According to SCAN+rVV10, Ir_Hf^{×} (next to 8 Zn) in Hf4IrZn3 (space group Pmmm) (32-atom simulation cell) has an electronic DOS in a window of about ±0.4 eV centered on the Fermi energy of 0.612 states/eV per atom.

According to BEEF-vdW, the (010) surface of YNbO4 (space group P2/c) (10.8 Å film) (remark: doubtful: it includes the strain energy of another functional's geometry) has a specific surface energy of 1.19 J m⁻².

According to WC, TiGa6 (space group P63/mmc) has an electronic DOS in a window of about ±0.4 eV centered on the Fermi energy of 0.378 states/eV per atom.

At the GAM level, a (11-20) slab of Co3Pt3Ni (space group R3m) (6.6 Å thick layer) shows an electronic DOS in a window of about ±0.2 eV centered on the Fermi energy of 1.232 states/eV per atom, a degree of spin polarisation around EF of -68.06 % and a maximum site-projected spin moment of 2.123 μB.

At the PBEsol level, a (11-20) slab of CoNi3Cu2 (space group P3m1) (3.7 Å thick layer) shows a net magnetic moment μ of 0.65 Bohr magnetons per atom.

According to PBEsol, the (110) surface of Zr5Fe4Co (space group P4/mmm) (6.6 Å film) has an E_vac − EF of 4.12 eV.

At the PBEsol level, the (001) surface of Ta3W2C5 (space group Immm) (15.5 Å film) shows an electronic DOS in a window of about ±0.2 eV centered on the Fermi energy of 0.393 states/eV per atom.

At the r²SCAN level, a (11-20) slab of LaAuSi (space group P-6m2) (8.6 Å thick layer) shows an electronic DOS in a window of about ±0.2 eV centered on the Fermi energy of 0.508 states/eV per atom.

According to optB88-vdW, Va_Zr^{×} in Zr2AlN (space group R-3m) (pure-element reservoirs, 52-atom supercell) (remark: doubtful: it includes the strain energy of another functional's geometry) has a defect formation enthalpy ΔHf of 2.98 eV.

According to optB88-vdW, PdAg4Sn (space group C2/m) (remark: doubtful: it includes the strain energy of another functional's geometry) has a ΔEf of 0.00 eV per atom.

At the MACE-MPA-0 (machine-learned potential) level, Pb_Ag (site 1 of 2) in Ag2TlAlS4 (space group I-4) (site fraction 1/8) shows a ΔE_sub of 0.06 eV.

According to TM, a (110) slab of Y4AuAl3 (space group P4/mmm) (5.0 Å thick layer) (remark: doubtful) has an electronic DOS in a window of about ±0.2 eV centered on the Fermi energy of 0.822 states/eV per atom.